isolated Co atom adsorbed at the B-type ledge of Os(0001) (triangular microfacet geometry) by transition-state theory on PBEsol with r2SCAN+rVV10's prefactor (remark: the same calculation in r2SCAN+rVV10 missed its lab check on barriers) -> Γ_edge per path for hops along the step foot at 25 °C 820 s⁻¹, Γ_edge per path for hops along the step foot at 100 °C 65000 s⁻¹, Γ_edge per path for hops along the step foot at 250 °C 9.5e+06 s⁻¹, Γ_edge per path for hops along the step foot at 400 °C 1.5e+08 s⁻¹
isolated Mg atom adsorbed at the B-type ledge of Ir(111) (triangular microfacet geometry) by transition-state theory on PBEsol with r2SCAN+rVV10's prefactor (remark: the same calculation in r2SCAN+rVV10 missed its lab check on barriers) -> Γ_edge per path for hops along the step foot at 25 °C 3.6e+07 s⁻¹, Γ_edge per path for hops along the step foot at 100 °C 3.3e+08 s⁻¹, Γ_edge per path for hops along the step foot at 250 °C 4.3e+09 s⁻¹, Γ_edge per path for hops along the step foot at 400 °C 1.8e+10 s⁻¹
a single Pt adatom at a B step (with a triangular microfacet) of Pd(111) by transition-state theory on RPBE with PBEsol's prefactor (remark: the same calculation in r2SCAN+rVV10 missed its lab check on barriers; the adatom is metastable, as it's lower once it enters or rearranges the surface; the slab's magnetism may be an artefact) -> Γ_edge per path for hops along the step foot at 25 °C 580 s⁻¹, Γ_edge per path for hops along the step foot at 100 °C 48000 s⁻¹, Γ_edge per path for hops along the step foot at 250 °C 7.2e+06 s⁻¹, Γ_edge per path for hops along the step foot at 400 °C 1.2e+08 s⁻¹
a single Hf adatom at a close-packed step of Pt(100) by transition-state theory on r2SCAN+rVV10 (remark: this method missed its lab check on barriers; the adatom is metastable, as it's lower once it enters or rearranges the surface; the program warned about an electronic state) -> Γ_edge per path for hops along the step foot at 25 °C 0.0036 s⁻¹, Γ_edge per path for hops along the step foot at 100 °C 3.6 s⁻¹, Γ_edge per path for hops along the step foot at 250 °C 9500 s⁻¹, Γ_edge per path for hops along the step foot at 400 °C 750000 s⁻¹
a single Cr adatom at a B step (with a triangular microfacet) of Ag(111) by transition-state theory on PBEsol with r2SCAN+rVV10's prefactor (remark: the same calculation in r2SCAN+rVV10 missed its lab check on barriers) -> Γ_edge per path for hops along the step foot at 25 °C 4.1e+07 s⁻¹, Γ_edge per path for hops along the step foot at 100 °C 3.6e+08 s⁻¹, Γ_edge per path for hops along the step foot at 250 °C 4.2e+09 s⁻¹, Γ_edge per path for hops along the step foot at 400 °C 1.7e+10 s⁻¹
a single Sn adatom at a close-packed step of Nb(110) by transition-state theory on PBEsol (remark: the same calculation in r2SCAN+rVV10 missed its lab check on barriers) -> Γ_edge per path for hops along the step foot at 25 °C 250000 s⁻¹, Γ_edge per path for hops along the step foot at 100 °C 6.1e+06 s⁻¹, Γ_edge per path for hops along the step foot at 250 °C 2.4e+08 s⁻¹, Γ_edge per path for hops along the step foot at 400 °C 1.8e+09 s⁻¹
a single Mg adatom at a B step (with a triangular microfacet) of Au(111) by transition-state theory on PBEsol with r2SCAN+rVV10's prefactor (remark: the same calculation in r2SCAN+rVV10 missed its lab check on barriers) -> Γ_edge per path for hops along the step foot at 25 °C 9.8e+08 s⁻¹, Γ_edge per path for hops along the step foot at 100 °C 4.8e+09 s⁻¹, Γ_edge per path for hops along the step foot at 250 °C 2.9e+10 s⁻¹, Γ_edge per path for hops along the step foot at 400 °C 7.9e+10 s⁻¹
isolated Pt atom adsorbed at the B-type ledge of Ti(0001) (triangular microfacet geometry) by transition-state theory on r2SCAN+rVV10 with PBEsol's prefactor (remark: this method missed its lab check on barriers) -> Γ_edge per path for hops along the step foot at 25 °C 2.8e+09 s⁻¹, Γ_edge per path for hops along the step foot at 100 °C 9.9e+09 s⁻¹, Γ_edge per path for hops along the step foot at 250 °C 4.2e+10 s⁻¹
isolated In atom adsorbed at the B-type ledge of Rh(111) (triangular microfacet geometry) by transition-state theory on r2SCAN+rVV10 with PBEsol's prefactor (remark: this method missed its lab check on barriers; the slab's magnetism may be an artefact) -> Γ_edge per path for hops along the step foot at 25 °C 3.2e+06 s⁻¹, Γ_edge per path for hops along the step foot at 100 °C 4.5e+07 s⁻¹, Γ_edge per path for hops along the step foot at 250 °C 9.3e+08 s⁻¹, Γ_edge per path for hops along the step foot at 400 °C 5e+09 s⁻¹
isolated Al adatom at a close-packed step edge of V(110) by transition-state theory on RPBE with PBEsol's prefactor (remark: the same calculation in r2SCAN+rVV10 missed its lab check on barriers) -> Γ_edge per path for hops along the step foot at 25 °C 5.8e+08 s⁻¹, Γ_edge per path for hops along the step foot at 100 °C 3.4e+09 s⁻¹, Γ_edge per path for hops along the step foot at 250 °C 2.6e+10 s⁻¹, Γ_edge per path for hops along the step foot at 400 °C 7.9e+10 s⁻¹
single Ir adatom at an A step (with a square microfacet) of Re(0001) by transition-state theory on r2SCAN+rVV10 (remark: this method missed its lab check on barriers) -> Γ_edge per path for hops along the step foot at 25 °C 1.6e-11 s⁻¹, Γ_edge per path for hops along the step foot at 100 °C 8.1e-07 s⁻¹, Γ_edge per path for hops along the step foot at 250 °C 0.18 s⁻¹, Γ_edge per path for hops along the step foot at 400 °C 170 s⁻¹
a single Al adatom at an A step (with a square microfacet), with Cu in every second site of its edge, of Al(111) by transition-state theory on RPBE with r2SCAN+rVV10's prefactor (remark: the same calculation in r2SCAN+rVV10 missed its lab check on barriers; the added element's arrangement is assumed) -> Γ_edge per path for hops along the step foot at 25 °C 310000 s⁻¹, Γ_edge per path for hops along the step foot at 100 °C 9.5e+06 s⁻¹, Γ_edge per path for hops along the step foot at 250 °C 4.6e+08 s⁻¹, Γ_edge per path for hops along the step foot at 400 °C 4e+09 s⁻¹